DFT results

When monoclinic Ca4Cl5F3 in Pm, monoclinic is calculated with PET-MAD-S 1.6 (machine-learned potential), the cell volume per atom is 20 Å³ per atom.

When monoclinic YScO4 (yttrium scandium oxide) in Cm, monoclinic (under biaxial strain of -1% in the (010) plane) is calculated with PBEsol (remark: without LO-TO splitting), the highest optical phonon frequency at Γ is 899 cm⁻¹.

When monoclinic SrCa5Te6 (strontium calcium telluride) in C2/m, monoclinic is calculated with MACE-MPA-0 (machine-learned potential) (remark: without LO-TO splitting), the highest optical phonon frequency at Γ is 197 cm⁻¹.

We ran r2SCAN on rhombohedral intermetallic SrNi2Al in R-3m, rhombohedral and found that its D(E) averaged from about 0.2 eV below to about 0.2 eV above E_F is 0.564 states/eV per atom, its ⟨v_F⟩ is 4.228 10⁵ m/s, its directionally averaged bare plasma frequency is 4.757 eV, its in-plane Drude plasma frequency is 5.652 eV, its intraband plasma energy for polarisation parallel to the c axis is 1.996 eV and its ρ × λ (directional average) is 12.80 10⁻¹⁶ Ω m².